DFT results

With GGA-PBEsol, we obtain for magnesium-doped ZrO2, monoclinic P21/c polymorph, 3.12% cation-site substitution, 1.56% of O sites vacant as compensation (cell and ions relaxed to zero stress, single Zr31MgO63 SQS cell) (remark: not checked against measurements) a shortest edge of the pseudocubic cell of 5.134 Å, a middle edge of the pseudocubic cell of 5.196 Å and a longest edge of the pseudocubic cell of 5.299 Å.
Calculations on Sc-doped antipolar orthorhombic Pbca ZrO2 with 6.25% Sc on the cation sites and 1.56% charge-compensating O vacancies on the O sites (in-plane lattice fixed to the polar phase's (001) plane at -2% biaxial strain, most stable orientation of this phase, one Zr30Sc2O63 special quasirandom structure) with r2SCAN+rVV10 (remark: not checked against measurements) yield a shortest edge of the pseudocubic cell of 4.959 Å, a middle edge of the pseudocubic cell of 5.155 Å and a longest edge of the pseudocubic cell of 5.263 Å.
Calculations on antipolar orthorhombic (Pbca) ZrO2 with Gd on 6.25% of the cation sites and compensating vacancies on 1.56% of the O sites (stress-free, one quasi-random Zr30Gd2O63 cell) with LDA (remark: not checked against measurements) yield a shortest edge of the pseudocubic cell of 5.006 Å, a middle edge of the pseudocubic cell of 5.062 Å and a longest edge of the pseudocubic cell of 5.224 Å.
Calculations on HfO2 in the antipolar Pbca structure, dual-substituted on the cation sublattice with 3.12% Y and 3.12% Ta (cell and ions relaxed to zero stress, single Hf30YTaO64 SQS cell) with LDA (remark: not checked against measurements) yield a shortest edge of the pseudocubic cell of 4.954 Å, a middle edge of the pseudocubic cell of 5.007 Å and a longest edge of the pseudocubic cell of 5.180 Å.
Calculations on Y,Ga-codoped m-ZrO2 (P21/c), 3.12% Y and 3.12% Ga per cation site, compensating V_O on 1.56% of O sites (cell and ions relaxed to zero stress, single Zr30YGaO63 SQS cell) with HSE (remark: not checked against measurements) yield a shortest edge of the pseudocubic cell of 5.159 Å, a middle edge of the pseudocubic cell of 5.191 Å and a longest edge of the pseudocubic cell of 5.334 Å.
With GGA-PBEsol, we obtain for Ce-doped tetragonal Hf0.5Zr0.5O2 (P42/nmc) with 9.38% of the cation sites substituted (cell and ions relaxed to zero stress, single Zr15Hf14Ce3O64 SQS cell) a shortest edge of the pseudocubic cell of 5.089 Å, a middle edge of the pseudocubic cell of 5.099 Å and a longest edge of the pseudocubic cell of 5.185 Å.
Calculations on tetragonal (P42/nmc) HfO2 with La on 6.25% of the cation sites, Y on 6.25% of the cation sites and compensating vacancies on 3.12% of the O sites (stress-free, one quasi-random Hf28La2Y2O62 cell) with HSE (remark: not checked against measurements; the tetragonal cell is distorted, and is tetragonal only on average) yield a shortest edge of the pseudocubic cell of 5.128 Å, a middle edge of the pseudocubic cell of 5.129 Å and a longest edge of the pseudocubic cell of 5.174 Å.
With r2SCAN+rVV10, we obtain for tetragonal (P42/nmc) ZrO2 with Ce on 6.25% of the cation sites (stress-free, one quasi-random Zr30Ce2O64 cell) a shortest edge of the pseudocubic cell of 5.103 Å, a middle edge of the pseudocubic cell of 5.106 Å and a longest edge of the pseudocubic cell of 5.216 Å.
With GGA-PBEsol, we obtain for Ce-doped monoclinic Hf0.5Zr0.5O2 (P21/c) with 12.5% of cation sites substituted (in-plane lattice fixed to the polar phase's (001) plane at +2% biaxial strain, most stable orientation of this phase, one Hf14Zr14Ce4O64 special quasirandom structure) (remark: not checked against measurements) a shortest edge of the pseudocubic cell of 5.186 Å, a middle edge of the pseudocubic cell of 5.189 Å and a longest edge of the pseudocubic cell of 5.383 Å.
Calculations on Ti-substituted Pbca Hf0.5Zr0.5O2 (antipolar orthorhombic), Ti/(all cations) = 6.25% (in-plane lattice fixed to the polar phase's (001) plane at +1% biaxial strain, most stable orientation of this phase, one Hf15Zr15Ti2O64 special quasirandom structure) with r2SCAN+rVV10 (remark: not checked against measurements) yield a shortest edge of the pseudocubic cell of 4.954 Å, a middle edge of the pseudocubic cell of 5.069 Å and a longest edge of the pseudocubic cell of 5.295 Å.
Calculations on barium-doped ZrO2, monoclinic P21/c polymorph, 6.25% cation-site substitution, 3.12% of O sites vacant as compensation (in-plane lattice fixed to the polar phase's (111) plane at 0% biaxial strain, most stable orientation of this phase, one Zr30Ba2O62 special quasirandom structure) with GGA-PBEsol (remark: not checked against measurements; the monoclinic phase is strongly distorted) yield a shortest edge of the pseudocubic cell of 4.941 Å, a middle edge of the pseudocubic cell of 5.120 Å and a longest edge of the pseudocubic cell of 5.311 Å.
With r²SCAN, we obtain for tetragonal (P42/nmc) Hf0.5Zr0.5O2 with Si on 6.25% of the cation sites (clamped to the polar phase's (111) plane at +2% biaxial strain, in its own lowest orientation, one quasi-random Hf15Zr15Si2O64 cell) (remark: not checked against measurements; the tetragonal cell is distorted, and is tetragonal only on average) a shortest edge of the pseudocubic cell of 5.059 Å, a middle edge of the pseudocubic cell of 5.149 Å and a longest edge of the pseudocubic cell of 5.236 Å.
Calculations on tetragonal (P42/nmc) Hf0.5Zr0.5O2:Lu with Lu at a cation-site fraction of 12.5% and compensating V_O at an O-site fraction of 3.12% (cell and ions relaxed to zero stress, single Hf14Zr14Lu4O62 SQS cell) with GGA-PBEsol (remark: not checked against measurements) yield a shortest edge of the pseudocubic cell of 5.089 Å, a middle edge of the pseudocubic cell of 5.103 Å and a longest edge of the pseudocubic cell of 5.111 Å.
With LDA, we obtain for Gd-doped antipolar orthorhombic Pbca Hf0.5Zr0.5O2 with 6.25% Gd on the cation sites and 1.56% charge-compensating O vacancies on the O sites (in-plane lattice fixed to the polar phase's (111) plane at -1% biaxial strain, most stable orientation of this phase, one Hf15Zr15Gd2O63 special quasirandom structure) (remark: not checked against measurements) a shortest edge of the pseudocubic cell of 4.972 Å, a middle edge of the pseudocubic cell of 5.029 Å and a longest edge of the pseudocubic cell of 5.189 Å.
Calculations on tetragonal (P42/nmc) HfO2:Al with Al at a cation-site fraction of 18.8% and compensating V_O at an O-site fraction of 4.69% (cell and ions relaxed to zero stress, single Hf26Al6O61 SQS cell) with r2SCAN+rVV10 (remark: not checked against measurements; the tetragonal cell is distorted, and is tetragonal only on average) yield a shortest edge of the pseudocubic cell of 4.980 Å, a middle edge of the pseudocubic cell of 5.036 Å and a longest edge of the pseudocubic cell of 5.137 Å.
With GGA-PBEsol, we obtain for nonpolar orthorhombic Pbcn HfO2 co-doped with 6.25% Sc on the cation sublattice and 3.12% F on the anion sublattice (cell and ions relaxed to zero stress, single Hf30Sc2O62F2 SQS cell) (remark: not checked against measurements) a shortest edge of the pseudocubic cell of 4.904 Å, a middle edge of the pseudocubic cell of 5.204 Å and a longest edge of the pseudocubic cell of 5.715 Å.
With GGA-PBEsol, we obtain for lanthanum-doped Hf0.5Zr0.5O2, monoclinic P21/c polymorph, 6.25% cation-site substitution, 1.56% of O sites vacant as compensation (in-plane lattice fixed to the polar phase's (111) plane at +3% biaxial strain, most stable orientation of this phase, one Hf15Zr15La2O63 special quasirandom structure) (remark: not checked against measurements) a shortest edge of the pseudocubic cell of 5.008 Å, a middle edge of the pseudocubic cell of 5.171 Å and a longest edge of the pseudocubic cell of 5.359 Å.
With HSE, we obtain for monoclinic P21/c ZrO2 co-doped with Mg (3.12%) and Nb (6.25%) on the cation sublattice (cell and ions relaxed to zero stress, single Zr29Nb2MgO64 SQS cell) (remark: not checked against measurements) a shortest edge of the pseudocubic cell of 5.133 Å, a middle edge of the pseudocubic cell of 5.180 Å and a longest edge of the pseudocubic cell of 5.316 Å.
With LDA, we obtain for tetragonal (P42/nmc) Hf0.5Zr0.5O2:Gd with Gd at a cation-site fraction of 12.5% and compensating V_O at an O-site fraction of 3.12% (in-plane lattice fixed to the polar phase's (001) plane at -2% biaxial strain, most stable orientation of this phase, one Hf14Zr14Gd4O62 special quasirandom structure) (remark: not checked against measurements; the tetragonal cell is distorted, and is tetragonal only on average; nearer to cubic than to tetragonal) a shortest edge of the pseudocubic cell of 4.943 Å, a middle edge of the pseudocubic cell of 5.102 Å and a longest edge of the pseudocubic cell of 5.125 Å.
With r2SCAN+rVV10, we obtain for B-doped antipolar orthorhombic Pbca Hf0.5Zr0.5O2 with 6.25% B on the cation sites and 1.56% charge-compensating O vacancies on the O sites (cell and ions relaxed to zero stress, single Hf15Zr15B2O63 SQS cell) (remark: not checked against measurements) a shortest edge of the pseudocubic cell of 5.045 Å, a middle edge of the pseudocubic cell of 5.047 Å and a longest edge of the pseudocubic cell of 5.223 Å.
Calculations on tetragonal P42/nmc ZrO2 (lattice-matched to the polar phase's (001) plane under 0% biaxial strain, in its own preferred orientation by energy) with r²SCAN (remark: not checked against measurements) yield a shortest edge of the pseudocubic cell of 5.072 Å, a middle edge of the pseudocubic cell of 5.091 Å and a longest edge of the pseudocubic cell of 5.286 Å.
With r²SCAN, we obtain for Te-doped monoclinic ZrO2 (P21/c) with 6.25% of cation sites substituted (cell and ions relaxed to zero stress, single Zr30Te2O64 SQS cell) (remark: not checked against measurements) a shortest edge of the pseudocubic cell of 5.176 Å, a middle edge of the pseudocubic cell of 5.227 Å and a longest edge of the pseudocubic cell of 5.362 Å.
Calculations on monoclinic P21/c ZrO2 co-doped with La (3.12%) and Ta (3.12%) on the cation sublattice (cell and ions relaxed to zero stress, single Zr30LaTaO64 SQS cell) with r²SCAN (remark: not checked against measurements) yield a shortest edge of the pseudocubic cell of 5.168 Å, a middle edge of the pseudocubic cell of 5.239 Å and a longest edge of the pseudocubic cell of 5.337 Å.
With r2SCAN+rVV10, we obtain for antipolar orthorhombic (Pbca) Hf0.5Zr0.5O2 with Gd on 6.25% of the cation sites and Ta on 6.25% of the cation sites (stress-free, one quasi-random Hf14Zr14Gd2Ta2O64 cell) (remark: not checked against measurements) a shortest edge of the pseudocubic cell of 5.028 Å, a middle edge of the pseudocubic cell of 5.081 Å and a longest edge of the pseudocubic cell of 5.247 Å.